Calculated properties

Calculations on a (010)-oriented surface of monoclinic La3LuO6 (Cm, No. 8) (3.8 Å thin film) with r2SCAN+D3(BJ) (remark: doubtful: it includes the strain energy of another functional's geometry) yield a surface energy per unit area of 1.06 J/m^2.

With DFT (r2SCAN), we obtain for orthorhombic Al2AsB2P3 (Amm2, No. 38) an average volume per atom of 16.4 Å3/atom.

With optB88-vdW, we obtain for rhombohedral NTe2TiZr (R3m, No. 160) an average DOS within approximately ±0.2 eV of the Fermi level of 0.401 states/eV per atom.

Calculations on a two-dimensional structure of monoclinic SSeSn (C2/m, No. 12) (1L) with r2SCAN+D3(BJ) yield a computed E_g^dir of 1.383 eV.

Calculations on a (001)-oriented surface of tetragonal lead tungsten oxide (9.0 Å thin film) with DFT (PBE) yield a valence band maximum below the vacuum level of 7.13 eV.

With DFT (LDA), we obtain for a (010)-oriented surface of monoclinic Al2As5Ga2In (Cm, No. 8) (8.2 Å thin film) a surface energy per unit area of 0.80 J/m^2.

Calculations on a (101)-oriented surface of tetragonal strontium iron arsenide (I4/mmm, No. 139) (11.3 Å thin film) with DFT (PBE) (remark: doubtful) yield an electron work function of 4.32 eV.

With MACE-MPA-0 (machine-learned potential), we obtain for a neutral Ta vacancy (V(Ta)) (site 2 of 2) in monoclinic C5Ta4Zr (C2/m, No. 12) (relative to the pure elements, supercell of 30 atoms) an E_form of 5.17 eV.

Calculations on Ti at the Nb position (Ti(Nb)) in trigonal Ba3Nb2O9Sr (P-3m1, No. 164) (1 of 4 replaced) with DFT (PBE) yield a unit cell dimension a of 6.002 Å, a c of 7.731 Å, a mean dopant-site bond length (CN = 3) of 1.847 Å and a per-atom volume change ΔV/V_0 of -0.475 %.

Calculations on a sheet of Cr2AsPS8 with hybrid DFT (HSE06) yield a computed band-gap energy of 1.77 eV.

Calculations on a (11-20)-oriented surface of trigonal Cd2SeTe (P3m1, No. 156) (6.7 Å thin film) with PBE0@PBE yield an electron affinity (EA) of 3.39 eV.

Calculations on zinc blende aluminum monophosphide with DFT (PBEsol) yield an effective mass of electrons of 0.32 m_0.

With DFT (PBEsol), we obtain for a (001)-oriented surface of epsilon-bismuth sesquioxide (Pccn, No. 56) (8.4 Å thin film) an electron affinity (EA) of 4.69 eV.

With MACE-MPA-0 (machine-learned potential), we obtain for MgCd3Zn2O6 (Cm) a S-wave velocity of the polycrystalline material of 2.473 km/s and a Debye temperature from elastic constants of 361.5 K.

Calculations on the (10-10) surface of AuCu3Sn4 (P-3m1) (10.8 Å film) with PBE+D3(BJ) yield an average DOS within approximately ±0.2 eV of the Fermi level of 0.459 states/eV per atom.

Calculations on V2WTa3C6 (P-6) with DFT (PBE) yield a computed band-gap energy of 0.00 eV.